Relaxed structures from a DFT study of O on N's site at the perfect basal screw dislocation in GaN (P63mc)

They can include metastable forms and reference structures, such as a clean host or a free molecule. Learned potentials proposed many of the starting structures, and made any amorphous part.

The defect in the perfect supercell (Ga288N287O), relaxed in r2SCAN:
576
Lattice="16.5425 -15.5511 0 16.5425 15.5511 0 0 0 12.7345" pbc="T T T"
N 18.376 -13.611 0.006
N 14.707 -11.011 0.002
N 20.216 -11.011 0.001
Ga 12.866 -10.369 0
Ga 18.381 -10.365 -0.001
N 12.868 -8.418 0
N 18.38 -8.417 0
N 23.893 -8.419 0
Ga 9.193 -7.781 0
Ga 14.705 -7.776 0
Ga 20.219 -7.777 0
N 9.193 -5.827 0
N 14.706 -5.825 0
N 20.218 -5.825 0
N 25.731 -5.827 0
Ga 7.356 -5.191 0
Ga 12.868 -5.186 0
Ga 18.381 -5.185 0
Ga 23.893 -5.188 0
N 7.354 -3.236 0
N 12.867 -3.234 0
N 18.381 -3.233 0
N 23.894 -3.235 0
N 29.409 -3.235 0
Ga 3.688 -2.605 0
Ga 9.194 -2.597 0
Ga 14.705 -2.594 0
Ga 20.218 -2.594 0
Ga 25.73 -2.597 0
N 3.67 -0.648 0.01
N 9.191 -0.644 0
N 14.705 -0.641 0
N 20.219 -0.641 0
N 25.734 -0.644 0
N 31.258 -0.648 0
Ga 7.357 -0.004 0
Ga 12.867 -0.004 0
Ga 18.381 -0.002 0
Ga 23.894 -0.004 0
N 7.351 1.948 0
N 12.866 1.95 0
N 23.896 1.949 0
N 29.413 1.946 0.001
N 18.381 1.951 0
Ga 3.684 2.595 0.001
Ga 9.192 2.588 0
Ga 14.704 2.588 0
Ga 20.219 2.588 0
Ga 25.733 2.588 0
N 9.188 4.54 0
N 14.704 4.543 0
N 20.219 4.543 0
N 25.735 4.54 0
Ga 7.352 5.181 0
Ga 12.865 5.178 0
Ga 18.381 5.179 0
Ga 23.896 5.178 0
N 12.865 7.133 0
N 18.381 7.137 0
N 23.897 7.132 0
Ga 9.188 7.771 0
Ga 14.702 7.768 -0.001
Ga 20.221 7.768 0
N 14.703 9.727 0
N 20.22 9.727 0
Ga 12.861 10.359 -0.001
N 18.381 12.328 0
N 15.631 -13.611 1.592
Ga 17.461 -12.953 1.592
N 11.95 -11.011 1.592
N 17.462 -11.013 1.592
Ga 15.623 -10.365 1.592
Ga 21.139 -10.368 1.592
N 10.112 -8.419 1.592
N 15.625 -8.417 1.592
N 21.136 -8.418 1.592
Ga 11.949 -7.778 1.592
Ga 17.462 -7.774 1.592
Ga 22.975 -7.779 1.592
N 6.436 -5.827 1.592
N 11.949 -5.826 1.592
N 17.462 -5.824 1.592
N 22.974 -5.826 1.592
Ga 10.112 -5.188 1.592
Ga 15.624 -5.185 1.592
Ga 21.137 -5.186 1.592
Ga 26.648 -5.19 1.592
N 4.598 -3.236 1.592
N 10.111 -3.235 1.592
N 15.624 -3.233 1.592
N 21.137 -3.233 1.592
N 26.651 -3.235 1.592
Ga 6.441 -2.599 1.592
Ga 11.95 -2.595 1.592
Ga 17.462 -2.594 1.592
Ga 22.974 -2.596 1.592
Ga 28.486 -2.599 1.592
O 0.919 -0.647 1.592
N 6.432 -0.645 1.592
N 11.948 -0.642 1.592
N 17.462 -0.641 1.592
N 22.976 -0.642 1.592
N 28.494 -0.644 1.592
Ga 4.607 0.002 1.592
Ga 10.111 -0.004 1.592
Ga 15.624 -0.003 1.592
Ga 21.138 -0.003 1.592
Ga 26.649 -0.005 1.592
Ga 32.089 0.018 1.592
N 4.595 1.949 1.592
N 10.108 1.949 1.592
N 26.654 1.948 1.592
N 15.624 1.951 1.592
N 21.138 1.951 1.592
Ga 6.439 2.591 1.592
Ga 11.948 2.588 1.592
Ga 17.462 2.589 1.592
Ga 22.976 2.588 1.592
Ga 28.489 2.589 1.592
N 6.431 4.541 1.592
N 11.946 4.541 1.592
N 17.462 4.544 1.592
N 22.977 4.541 1.592
Ga 10.108 5.179 1.592
Ga 15.623 5.179 1.592
Ga 21.139 5.179 1.592
Ga 26.652 5.18 1.592
N 10.107 7.132 1.592
N 15.624 7.137 1.592
N 21.139 7.134 1.592
Ga 11.945 7.769 1.592
Ga 17.462 7.769 1.592
Ga 22.979 7.769 1.592
N 11.945 9.724 1.592
N 17.461 9.735 1.592
Ga 15.616 10.351 1.592
Ga 21.143 10.358 1.592
N 15.623 12.328 1.592
Ga 17.461 12.862 1.592
N 18.376 -13.611 3.177
Ga 14.701 -12.956 3.19
N 14.707 -11.011 3.182
N 20.216 -11.011 3.183
Ga 12.866 -10.369 3.184
Ga 18.381 -10.365 3.185
N 12.868 -8.418 3.184
N 18.38 -8.417 3.183
N 23.893 -8.419 3.184
Ga 9.193 -7.781 3.184
Ga 14.705 -7.776 3.184
Ga 20.219 -7.776 3.184
N 9.193 -5.827 3.184
N 14.706 -5.825 3.184
N 20.218 -5.825 3.184
N 25.731 -5.827 3.184
Ga 7.356 -5.191 3.184
Ga 12.868 -5.186 3.184
Ga 18.381 -5.185 3.184
Ga 23.893 -5.188 3.184
N 7.354 -3.236 3.184
N 12.867 -3.234 3.184
N 18.381 -3.233 3.184
N 23.894 -3.235 3.184
N 29.409 -3.235 3.183
Ga 3.688 -2.605 3.184
Ga 9.194 -2.597 3.184
Ga 14.705 -2.594 3.184
Ga 20.218 -2.594 3.184
Ga 25.73 -2.597 3.184
N 3.671 -0.648 3.174
N 9.19 -0.644 3.184
N 14.705 -0.641 3.184
N 20.219 -0.641 3.184
N 25.734 -0.644 3.184
N 31.258 -0.648 3.184
Ga 7.357 -0.004 3.184
Ga 12.867 -0.004 3.184
Ga 18.381 -0.002 3.184
Ga 23.894 -0.004 3.184
Ga 29.399 -0.004 3.187
N 7.351 1.948 3.184
N 12.866 1.95 3.184
N 23.896 1.949 3.183
N 29.413 1.946 3.183
N 18.381 1.951 3.183
Ga 3.684 2.595 3.183
Ga 9.192 2.588 3.184
Ga 14.704 2.588 3.184
Ga 20.219 2.588 3.184
Ga 25.733 2.588 3.184
N 9.188 4.54 3.184
N 14.704 4.543 3.184
N 20.219 4.543 3.184
N 25.735 4.54 3.184
Ga 7.352 5.181 3.184
Ga 12.865 5.178 3.184
Ga 18.381 5.179 3.184
Ga 23.896 5.178 3.184
N 12.865 7.133 3.184
N 18.381 7.137 3.183
N 23.897 7.132 3.184
Ga 9.188 7.771 3.184
Ga 14.702 7.768 3.185
Ga 20.221 7.768 3.184
N 14.703 9.727 3.184
N 20.22 9.727 3.184
Ga 12.861 10.359 3.185
Ga 18.385 10.351 3.189
N 18.381 12.328 3.184
Ga 14.697 12.946 3.193
Ga 1.877 0.018 3.25
N 15.624 -13.602 4.776
Ga 17.457 -12.956 4.781
N 11.95 -11.011 4.775
N 17.462 -11.011 4.774
Ga 15.623 -10.367 4.776
Ga 21.138 -10.369 4.777
N 10.112 -8.419 4.775
N 15.624 -8.418 4.775
N 21.136 -8.418 4.775
Ga 11.949 -7.779 4.776
Ga 17.462 -7.776 4.776
Ga 22.975 -7.779 4.776
N 6.435 -5.827 4.776
N 11.949 -5.826 4.776
N 17.462 -5.825 4.776
N 22.974 -5.826 4.776
Ga 10.112 -5.188 4.776
Ga 15.624 -5.185 4.776
Ga 21.137 -5.186 4.776
Ga 26.648 -5.19 4.776
N 4.596 -3.235 4.775
N 10.111 -3.235 4.776
N 15.624 -3.233 4.775
N 21.137 -3.234 4.775
N 26.651 -3.236 4.775
Ga 6.438 -2.6 4.776
Ga 11.949 -2.596 4.776
Ga 17.462 -2.594 4.776
Ga 22.974 -2.596 4.776
Ga 28.486 -2.6 4.777
N 0.913 -0.648 4.767
N 6.432 -0.646 4.773
N 11.947 -0.642 4.776
N 17.462 -0.641 4.776
N 22.976 -0.643 4.775
N 28.493 -0.646 4.776
Ga 4.604 -0.004 4.782
Ga 10.111 -0.004 4.776
Ga 15.624 -0.003 4.776
Ga 21.138 -0.003 4.775
Ga 26.649 -0.005 4.776
Ga 32.16 0.002 4.784
N 4.592 1.946 4.773
N 10.108 1.948 4.776
N 26.654 1.948 4.775
N 15.623 1.951 4.775
N 21.139 1.95 4.775
Ga 6.435 2.589 4.776
Ga 11.947 2.587 4.776
Ga 17.462 2.588 4.775
Ga 22.976 2.587 4.775
Ga 28.489 2.589 4.777
N 6.431 4.54 4.775
N 11.946 4.541 4.775
N 17.462 4.543 4.775
N 22.977 4.541 4.776
Ga 10.108 5.179 4.776
Ga 15.623 5.178 4.776
Ga 21.139 5.178 4.776
Ga 26.653 5.18 4.776
N 10.107 7.132 4.776
N 15.623 7.134 4.775
N 21.139 7.133 4.775
Ga 11.945 7.769 4.776
Ga 17.461 7.768 4.777
Ga 22.979 7.769 4.776
N 11.945 9.724 4.776
N 17.461 9.727 4.776
Ga 15.621 10.357 4.778
Ga 21.142 10.359 4.778
N 15.622 12.315 4.777
Ga 17.456 12.946 4.784
N 18.379 -13.605 6.365
Ga 14.701 -12.96 6.37
N 14.706 -11.01 6.367
N 20.218 -11.012 6.367
Ga 12.866 -10.369 6.368
Ga 18.382 -10.368 6.368
N 12.868 -8.418 6.367
N 18.38 -8.418 6.367
N 23.893 -8.419 6.367
Ga 9.193 -7.781 6.367
Ga 14.705 -7.777 6.367
Ga 20.218 -7.777 6.367
N 9.192 -5.827 6.367
N 14.706 -5.826 6.367
N 20.218 -5.826 6.367
N 25.731 -5.828 6.367
Ga 7.356 -5.19 6.368
Ga 12.868 -5.187 6.367
Ga 18.381 -5.185 6.367
Ga 23.893 -5.188 6.367
N 7.353 -3.236 6.367
N 12.867 -3.234 6.367
N 18.381 -3.233 6.367
N 23.894 -3.235 6.367
N 29.408 -3.237 6.367
Ga 3.679 -2.6 6.369
Ga 9.193 -2.597 6.367
Ga 14.705 -2.594 6.367
Ga 20.218 -2.594 6.367
Ga 25.73 -2.597 6.367
N 3.673 -0.645 6.365
N 9.189 -0.644 6.367
N 14.705 -0.641 6.367
N 20.219 -0.642 6.367
N 25.734 -0.644 6.367
N 31.247 -0.645 6.367
Ga 1.84 -0.004 6.376
Ga 7.354 -0.005 6.368
Ga 12.867 -0.004 6.367
Ga 18.381 -0.003 6.367
Ga 23.894 -0.004 6.367
Ga 29.405 -0.004 6.369
N 7.35 1.947 6.367
N 12.866 1.95 6.367
N 23.896 1.949 6.367
N 29.41 1.948 6.367
N 18.381 1.951 6.367
Ga 3.677 2.59 6.368
Ga 9.19 2.587 6.367
Ga 14.704 2.588 6.367
Ga 20.219 2.588 6.367
Ga 25.733 2.587 6.367
N 9.188 4.54 6.367
N 14.704 4.542 6.367
N 20.22 4.542 6.367
N 25.735 4.54 6.367
Ga 7.351 5.18 6.367
Ga 12.865 5.178 6.367
Ga 18.381 5.178 6.367
Ga 23.896 5.178 6.367
N 12.865 7.132 6.367
N 18.381 7.134 6.367
N 23.897 7.132 6.367
Ga 9.188 7.77 6.367
Ga 14.702 7.768 6.368
Ga 20.221 7.768 6.368
N 14.703 9.723 6.368
N 20.22 9.724 6.368
Ga 12.863 10.359 6.368
Ga 18.383 10.358 6.37
N 18.381 12.315 6.367
Ga 14.699 12.951 6.371
N 15.624 -13.604 7.959
Ga 17.46 -12.961 7.959
N 11.949 -11.011 7.959
N 17.462 -11.011 7.959
Ga 15.624 -10.368 7.959
Ga 21.138 -10.37 7.959
N 10.111 -8.419 7.959
N 15.624 -8.418 7.959
N 21.136 -8.419 7.959
Ga 11.949 -7.779 7.959
Ga 17.462 -7.777 7.959
Ga 22.975 -7.779 7.959
N 6.435 -5.827 7.959
N 11.949 -5.826 7.959
N 17.462 -5.825 7.959
N 22.974 -5.827 7.959
Ga 10.112 -5.188 7.959
Ga 15.624 -5.186 7.959
Ga 21.137 -5.187 7.959
Ga 26.649 -5.19 7.959
N 4.596 -3.236 7.959
N 10.11 -3.235 7.959
N 15.624 -3.233 7.959
N 21.137 -3.234 7.959
N 26.65 -3.236 7.959
Ga 6.436 -2.598 7.959
Ga 11.949 -2.596 7.959
Ga 17.462 -2.594 7.959
Ga 22.974 -2.596 7.959
Ga 28.486 -2.599 7.959
N 0.915 -0.647 7.959
N 6.431 -0.645 7.959
N 11.947 -0.643 7.959
N 17.462 -0.641 7.959
N 22.977 -0.643 7.959
N 28.49 -0.645 7.959
Ga 4.597 -0.005 7.959
Ga 10.11 -0.005 7.959
Ga 15.624 -0.003 7.959
Ga 21.138 -0.003 7.959
Ga 26.65 -0.005 7.959
Ga 32.162 -0.003 7.959
N 4.593 1.947 7.959
N 10.108 1.948 7.959
N 21.139 1.95 7.959
N 26.653 1.948 7.959
N 15.623 1.95 7.959
Ga 6.434 2.588 7.959
Ga 11.947 2.587 7.959
Ga 17.462 2.588 7.959
Ga 22.976 2.587 7.959
Ga 28.488 2.589 7.959
N 6.431 4.539 7.959
N 11.946 4.54 7.959
N 17.462 4.542 7.959
N 22.977 4.541 7.959
Ga 10.108 5.178 7.959
Ga 15.623 5.178 7.959
Ga 21.139 5.178 7.959
Ga 26.652 5.18 7.959
N 10.107 7.132 7.959
N 15.623 7.133 7.959
N 21.139 7.133 7.959
Ga 11.945 7.769 7.959
Ga 17.461 7.768 7.959
Ga 22.978 7.769 7.959
N 11.945 9.723 7.959
N 17.461 9.724 7.959
Ga 15.622 10.358 7.959
Ga 21.141 10.359 7.959
N 15.623 12.314 7.959
Ga 17.459 12.948 7.959
Ga 14.701 -12.96 9.548
Ga 3.679 -2.6 9.549
Ga 1.84 -0.004 9.542
Ga 29.406 -0.004 9.549
Ga 18.383 10.358 9.548
Ga 14.699 12.951 9.548
N 18.379 -13.605 9.553
N 14.706 -11.01 9.551
N 20.218 -11.012 9.551
Ga 12.866 -10.369 9.551
Ga 18.382 -10.368 9.55
N 12.868 -8.418 9.551
N 18.38 -8.418 9.551
N 23.893 -8.419 9.551
Ga 9.193 -7.781 9.551
Ga 14.705 -7.777 9.551
Ga 20.218 -7.777 9.551
N 9.192 -5.827 9.551
N 14.706 -5.826 9.551
N 20.218 -5.826 9.551
N 25.731 -5.828 9.551
Ga 7.356 -5.19 9.55
Ga 12.868 -5.187 9.551
Ga 18.381 -5.185 9.551
Ga 23.893 -5.188 9.551
N 7.353 -3.236 9.55
N 12.867 -3.234 9.551
N 18.381 -3.233 9.551
N 23.894 -3.235 9.551
N 29.408 -3.237 9.551
Ga 9.193 -2.597 9.551
Ga 14.705 -2.594 9.551
Ga 20.218 -2.594 9.551
Ga 25.73 -2.597 9.551
N 3.673 -0.645 9.553
N 9.189 -0.644 9.551
N 14.705 -0.641 9.551
N 20.219 -0.642 9.551
N 25.734 -0.644 9.551
N 31.247 -0.646 9.552
Ga 7.354 -0.005 9.55
Ga 12.867 -0.004 9.551
Ga 18.381 -0.003 9.551
Ga 23.894 -0.004 9.551
N 7.35 1.947 9.551
N 12.866 1.95 9.551
N 23.896 1.949 9.551
N 29.41 1.948 9.551
N 18.381 1.951 9.551
Ga 3.677 2.59 9.55
Ga 9.19 2.587 9.551
Ga 14.704 2.588 9.551
Ga 20.219 2.588 9.551
Ga 25.733 2.587 9.551
N 9.188 4.54 9.551
N 14.704 4.542 9.551
N 20.22 4.542 9.551
N 25.735 4.54 9.551
Ga 7.351 5.18 9.551
Ga 12.865 5.178 9.551
Ga 18.381 5.178 9.551
Ga 23.896 5.178 9.551
N 12.865 7.132 9.551
N 18.381 7.134 9.551
N 23.897 7.132 9.551
Ga 9.188 7.77 9.551
Ga 14.702 7.768 9.55
Ga 20.221 7.768 9.55
N 14.703 9.723 9.551
N 20.22 9.724 9.551
Ga 12.863 10.359 9.55
N 18.381 12.315 9.551
N 15.624 -13.602 11.142
Ga 17.457 -12.956 11.137
N 11.95 -11.011 11.143
N 17.462 -11.011 11.144
Ga 15.623 -10.367 11.142
Ga 21.138 -10.369 11.142
N 10.112 -8.419 11.143
N 15.624 -8.418 11.143
N 21.136 -8.418 11.143
Ga 11.949 -7.779 11.143
Ga 17.462 -7.776 11.142
Ga 22.975 -7.779 11.143
N 6.435 -5.827 11.143
N 11.949 -5.826 11.143
N 17.462 -5.825 11.143
N 22.974 -5.826 11.143
Ga 10.112 -5.188 11.143
Ga 15.624 -5.185 11.143
Ga 21.137 -5.186 11.143
Ga 26.648 -5.19 11.142
N 4.596 -3.235 11.143
N 10.11 -3.235 11.142
N 15.624 -3.233 11.143
N 21.137 -3.234 11.143
N 26.651 -3.236 11.143
Ga 6.438 -2.6 11.142
Ga 11.949 -2.596 11.143
Ga 17.462 -2.594 11.143
Ga 22.974 -2.596 11.143
Ga 28.486 -2.6 11.141
N 6.432 -0.646 11.145
N 11.947 -0.642 11.143
N 17.462 -0.641 11.143
N 22.976 -0.643 11.143
N 28.492 -0.646 11.143
Ga 4.604 -0.004 11.137
Ga 10.111 -0.004 11.143
Ga 15.624 -0.003 11.143
Ga 21.138 -0.003 11.143
Ga 26.649 -0.005 11.142
Ga 32.16 0.002 11.134
N 4.592 1.946 11.145
N 10.108 1.948 11.142
N 26.654 1.948 11.143
N 15.623 1.951 11.143
N 21.139 1.95 11.143
Ga 6.435 2.589 11.143
Ga 11.947 2.587 11.143
Ga 17.462 2.588 11.143
Ga 22.976 2.587 11.143
Ga 28.489 2.589 11.141
N 6.431 4.54 11.143
N 11.946 4.541 11.143
N 17.462 4.543 11.143
N 22.977 4.541 11.143
Ga 10.108 5.179 11.143
Ga 15.623 5.178 11.143
Ga 21.139 5.178 11.143
Ga 26.653 5.18 11.143
N 10.107 7.132 11.143
N 15.623 7.134 11.143
N 21.139 7.133 11.143
Ga 11.945 7.769 11.142
Ga 17.461 7.768 11.142
Ga 22.979 7.769 11.142
N 11.945 9.724 11.143
N 17.462 9.727 11.142
Ga 15.621 10.357 11.14
Ga 21.142 10.359 11.14
N 15.623 12.314 11.141
Ga 17.456 12.946 11.134
N 0.913 -0.648 11.151
Ga 14.701 -12.956 12.728
Ga 1.876 0.018 12.668
Ga 29.399 -0.004 12.731
Ga 18.385 10.351 12.729
Ga 14.697 12.946 12.726
